Task: estimate the r2SCAN+rVV10 result for a top Zr atom (originally bonded to already come out onto the surface, 6.4 Å from its site, and has 6 F) carrying 2 hfac (the surface has 2 F fewer) on F-terminated m-ZrO$_{2}$(-111) (18.0 F nm⁻²) (1.33 nm² cell of a rebuilt version of the surface) (remark: crowded by its periodic images; the surface has many rebuilt forms, and lower ones may exist; the surface is metastable, as it has a lower form).
Answer: atoms-in-molecules (AIM) Bader charge of Zr 2.81 e, total Bader charge of the ligands -1.25 e, outward movement of the Zr atom -0.34 Å, minimum bond length of the Zr atom to the surface 2.14 Å and residual coordination number of the Zr atom to the surface 4